crystal & symmetry & system & theory & distance from the Ba atom to its nearest neighbour, Si (charge 0) [Å] & displacement of the Ba atom from the lattice site (charge 0) [Å] & distance from the Ba atom to its nearest neighbour, Si (charge -1) [Å] & displacement of the Ba atom from the lattice site (charge -1) [Å] & distance from the Ba atom to its nearest neighbour, Si (charge -2) [Å] & displacement of the Ba atom from the lattice site (charge -2) [Å] \\
\hline
GeSi3 & P-4m2 & Ba on Ge's site, an ordered alloy & DFT-HSE06 & 3.01 & 1.11 & 3.07 & 1.08 & 3.08 & 1.06 \\